Calculated properties

OV⁰ in 3C-SiC at (+0.8, +0.8, 0)% strain
functional: r2SCAN
zero-phonon line: 1.377 eV
Stark dipole along z: -1.62 D